First-principles data

Formula & Symmetry & System & Theory & Remark & Work function [eV] \\
\hline
dihafnium sulfide(11-20) & P-3m1 & 10.3 Å thin film & HISS+SOC & - & 3.14 \\
W2GeSi3 & P21/m & (001) surface, 7.9 Å film & DFT (r2SCAN) & - & 4.83 \\
Ni$_3$La$_2$Si$_2$ & - & film, in (001) orientation,, film thickness ~12 Å, plane indexed on the ordered lattice & optB88-vdW & - & 3.87 \\
AlAgYLa(110) & F-43m & 7.8 Å thin film & MS-PBEl & doubtful: the cell's symmetry or starting geometry may have kept it from a lower structure & 3.23 \\